r²SCAN gives the (11-20) surface of CrTi2ZrN4 (R3m) (7.6 Å film) a net moment of 0.4 μB per atom.

r2SCAN+D3(BJ)+SOC gives the (11-20) surface of Sc4SnC2Se (P-6m2) (8.5 Å film) an electron affinity of 3.5 eV.

PBEsol gives Cr2As(001) surface (P4/nmm, no. 129) (18.7 Å thick film) (remark: doubtful) a work function of 4.1 eV.

HSE06 gives the (10-10) surface of WRh3 (P63/mmc) (14.1 Å film) a computed band gap of 0.0 eV.

r²SCAN predicts that an Al-for-Zn substitution in MnZnSnSe4 (Imma, no. 74) (substituted fraction x = 1/4) has a lattice constant a of 7.705 Å, a lattice constant b of 7.825 Å, a lattice constant c of 11.09 Å, a mean distance from the doped site to its 4 nearest neighbours of 2.427 Å and a change in volume per atom of 0.552 %.

LDA predicts that a sheet of LuInI6 (C2) (1 layer) has a computed band gap of 1.7 eV.

HSE06 predicts that a Cl-for-S substitution in Mg2Cd2STe3 (Pm, no. 6) (substituted fraction x = 1/4) (remark: doubtful: the k-mesh, or the interpolation on it, may be too coarse) has a computed widest gap near the Fermi level of 1.737 eV.

GAM gives a neutral Rh monovacancy (site 1 of 2) in MgRh2BiO6 (R3, no. 146) (40 atoms per supercell, pure elements as reference) (remark: doubtful: it includes the strain energy of another functional's geometry) a defect formation energy of 1.0 eV.

PBEsol predicts that Y2Mo2Ge2C(100) surface (C2/m, no. 12) (4.6 Å thick film) has a surface energy of 2.4 J/m².

r2SCAN+D4 gives the (110) surface of Mg2Zn3Al2 (C2/m) (11.1 Å film) a density of states within about 0.2 eV of the Fermi level of 0.329 states/eV per atom.

PBEsol predicts that LaYO3 (R-3) has an energy of formation of -3.5 eV per atom.

SOGGA gives a neutral Al monovacancy (next to 9 Al, 1 Co and 4 Ru) in RuCo3CuAl3 (P4mm, no. 99) (32 atoms per supercell, pure elements as reference) (remark: doubtful: it includes the strain energy of another functional's geometry) a defect formation energy of 3.0 eV.

r²SCAN predicts that a Sc-for-Ti substitution in ilmenite NiTiO3 (substituted fraction x = 1/8) (remark: not the ground state) has a lattice constant a of 5.043 Å, a lattice constant c of 13.67 Å, a mean distance from the doped site to its 6 nearest neighbours of 2.102 Å and a change in volume per atom of 0.344 %.

PBEsol gives a (100) film of CoSn2 (about 13 Å thick, with Zr for the outermost Sn) a work function of 3.1 eV.

WC gives the (110) surface of WPd5Cu4 (P4/mmm) (7.9 Å film) a density of states within about 0.2 eV of the Fermi level of 0.731 states/eV per atom.

PBEsol predicts that the (001) surface of Fe4Pd4Ni (I4/mmm) (5.4 Å film) has a density of states within about 0.2 eV of the Fermi level of 1.107 states/eV per atom, a spin polarisation near the Fermi level of -64.12 % and a largest spin moment on one atom of 3.030 μB.

r²SCAN predicts that YNi4Ga2Al(10-10) surface (R-3m, no. 166) (5.8 Å thick film) has a work function of 4.1 eV.

optPBE-vdW predicts that a Sb-for-Sn substitution (10-fold site) in Pd2AgSn4 (R-3m, no. 166) (substituted fraction x = 1/16) has a density of states within about 0.4 eV of the Fermi level of 0.392 states/eV per atom.

HSE06 predicts that the (100) surface of B19 MoRh (Pmma) (11.0 Å film) has a work function of 4.6 eV.

r²SCAN gives Ta4B7P (P6/mmm, no. 191) (dopants on mutually distant sites) (remark: doubtful) an interaction energy of the pair (negative for attraction) of -1.333 eV.

r2SCAN+D3(BJ)-ATM gives TiSi3C4 (Cm, no. 8) a volume of 11 Å³ per atom.

r²SCAN gives YbAgIn2 (Cmcm, no. 63) (remark: doubtful: two programs disagree under PBEsol) an energy of formation of -0.4 eV per atom.

BEEF-vdW gives a neutral Mg monovacancy (site 2 of 2) in Mg3Zn4O7 (C2, no. 5) (28 atoms per supercell) a net spin moment of the cell of 2 μB and a largest spin moment on one atom of 0.325 μB.

PBEsol+DMFT gives Sc3MoO6 (R-3, no. 148) a largest lasting moment of a d shell in the paramagnet of 2.700 μB and a largest instantaneous moment of a d shell of 2.886 μB.

PBEsol gives a sheet of NpSeO5 an electron affinity of 5.6 eV.

PBEsol predicts that a Si-for-Al substitution in RhCuAl2 (Fm-3m, no. 225) (substituted fraction x = 1/16) has a density of states within about 0.4 eV of the Fermi level of 0.364 states/eV per atom.

HSE06 predicts that a two-dimensional (2D) nanosheet of InAsS3 has an electron affinity of 4.6 eV.

SevenNet-l3i5 (machine-learned potential) predicts that Ca5MgTe6 (C2/m, no. 12) has an elastic Debye temperature of 216.6 K.

HSE06 gives Re substituting for Mg (4-fold site) in Mg2SiO4 (Cmc21) (1 in 12) (remark: doubtful: it includes the strain energy of another functional's geometry) a substitution energy of 8.3 eV.

r²SCAN gives a neutral Rb monovacancy (next to 6 O and 3 Pt) in Rb2PdPtO4 (Pm, no. 6) (32 atoms per supercell) a mean outward shift of the defect site's first shell of neighbours of 0.109 Å and a largest shift of a host atom of 0.223 Å.

r²SCAN gives gamma-CsPbI3 a mean electron mass of 0.57 electron masses.

SG4 gives a neutral Ti monovacancy in Ti2TaMo6 (C2/m, no. 12) (27 atoms per supercell, pure elements as reference) (remark: doubtful: it includes the strain energy of another functional's geometry) a defect formation energy of 3.5 eV.